DFT results

Compound  Space group  Functional  Remark  Frequency of the q = 0 transverse optical mode [cm⁻¹]  experiment
fluorite CdF<sub>2</sub>  Fm-3m  rev-vdW-DF2  -  212  zone-centre TO phonon = 206 cm⁻¹ (fluorite, 298 K)
ZnTe  F-43m  revTPSS  -  173  zone-centre TO phonon = 177 cm⁻¹ (sphalerite)
sulvanite (Cu<sub>3</sub>VS<sub>4</sub>)  -  PBE+D3  the highest polar mode's  440  -
rock-salt AgF  Fm-3m  SCAN  -  192  zone-centre TO phonon = 176 cm⁻¹ (low temperature)
rock-salt RbI  Fm-3m  HSE06+D3  -  84.7  zone-centre TO phonon = 74.3 cm⁻¹ (table mostly at 300 K)
rock-salt TiN  Fm-3m  vdW-DF3-opt2  -  530  -
rock-salt PbTe  Fm-3m  rVV10  -  30.6  zone-centre TO phonon = 32 cm⁻¹
calcite-type FeBO<sub>3</sub>  R-3c  RPBE  the highest polar mode's  1128  -